Compound & Case & Functional & Remark & Result \\
\hline
reaction of S(O)$_{2}$(OH)(OOH) with GeH$_{2}$(SiH$_{3}$)$_{2}$ in water to give H$_{2}$SO$_{4}$ and GeH(OH)(SiH$_{3}$)$_{2}$ & 1 M in pure H2O, no dissociation, no explicit solvent waters & LC-ωPBE-D3(BJ)/SMD//B3LYP-D4 & checked against only a few measurements & Gibbs free energy of reaction at 25 °C -372.0 kJ mol⁻¹ \\
adsorbed SiH$_{3}$Cl on Si-terminated Mo$_{3}$Si(110) carrying 5.9 pre-adsorbed I per nm² & periodic surface cell of 1.35 square nanometres & r2SCAN+rVV10//rev-vdW-DF2 & the same calculation in rev-vdW-DF2 missed its lab check on clean surfaces; it binds differently on the clean surface & weakening of adsorption relative to the clean surface (positive if weaker) 1.45 eV \\
carbon interstitial (C_i) in the vicinity of the SiO$_{2}$–4H-SiC(1$\bar{1}$00) interface & 6.2 Å into the 4H-SiC from interface 2, bonded to 1 C + 2 Si at charge +2, bonded to 4 Si at charge -2, Fermi level at the VBM of 4H-SiC, against graphite & HSE06 & one site in one model; not checked against measurements & ΔH$_{f}$ (q = +2) 4.17 eV; ΔH$_{f}$ (q = +1) 4.96 eV; ΔH$_{f}$ (q = 0) 6.48 eV \\
diffusion of the pair of substitutional Mn and a vacancy on Al sites along the Σ5 (310)[001] symmetric tilt grain boundary in CsCl-type IrAl & - & r2SCAN & not checked against measurements & defect segregation energy with respect to bulk IrAl (negative = bound) 0.40 eV \\
AlN(0001) slab with a mixed top termination of 75% Al–OH and 25% Al–H$_{2}$O & surface O atom (bonded to H and Al; accepting an H bond from N, donating an H bond to O; level with the adsorbate-free surface's top heavy atom) beside reacted NH3 (turned into NH4 (with H from the slab, with no bond to the surface)), surface coverage 1.00 nm⁻² & PBEsol ΔSCF on r2SCAN+rVV10 geometries & its lab check passed, but had no case like this; the slab has an unscreened polarization field; the surface is metastable, as it has a lower form; the slab's own field lowers the top's lines by roughly 0.55 eV against the substrate's; other products may be lower & O 1s binding energy (referenced to the vacuum level of the adsorbate-free surface, calibrated to one measured line) 536.00 eV \\
a-InGaO (In:Ga = 2:1) & O atom (bonded to 5 In; 2.97 Å from the defect) at interstitial H (charge +1; as a hydroxyl; nearest metals Ga at 2.6 Å, In at 2.7 Å, In at 2.8 Å, In at 2.8 Å and Ga at 3.1 Å) & LAK on r2SCAN geometries & such values missed their lab check; a learned potential made the glass & oxygen-17 quadrupolar coupling C_Q 2.50 MHz \\
OH-terminated amorphous SiO$_{2}$ (4.1 OH nm⁻²) & etch step (*O)SiF3 + HCl(g) + NH3(g) → *OH + NH3(g) + SiClF3(g) (HCl breaking the last Si-O back bond, with NH3 as the proton's relay; once the site has reacted with 2 HF), Si site with initial Si-F bond lengths of 1.56, 1.57 and 1.57 Å and Si-O of 1.60 Å, cleavage of the 1.60 Å bond, 1.45 nm² surface cell & HSE06-D3(BJ)//r2SCAN+rVV10 with a CCSD(T) cluster correction & not checked against measurements; one patch of a glass that a learned potential made; one site of one small amorphous model; the product is barely a minimum; the surface is metastable, as it has a lower form & E(adsorbed products) − E(separated reactants) -0.22 eV; product desorption energy (total for both gas molecules) 0.64 eV \\
bare diamond(100), with symmetric dimers (2×1) & surface C atom (bonded to H and 3 C; 0.1 Å above the adsorbate-free surface's top heavy atom) beside reacted SiH4 (split into SiH3 (on C) and H (on C)), surface coverage 0.99 nm⁻² & PBEsol ΔSCF on r2SCAN+rVV10 geometries & its lab check passed, but had no case like this; other products may be lower & C 1s binding energy (referenced to the vacuum level of the adsorbate-free surface, calibrated to one measured line) 290.59 eV; C 1s binding energy shift relative to the substrate peak -0.47 eV \\